Crystal  Space group  Theory  Formation enthalpy [eV atom⁻¹]
Ca$_3$SnTe$_4$  R-3m  r2SCAN  -1.49
Mn$_4$GaAl$_5$  P4/mmm  r2SCAN  -0.24
SrInBi  Pnma  r2SCAN  -0.72
monoclinic Sr₂RhHfO₆  C2/m, No. 12  r2SCAN  -2.75
chalcopyrite copper aluminium diselenide  I-42d  HSE06  -0.81
HfTaPt$_6$  P6$_3$/mmc  r2SCAN  -0.93
ThNi$_2$P$_2$  P4/nmm  r²SCAN+rVV10  -1.09
YInN2  Pna21  r2SCAN  -0.91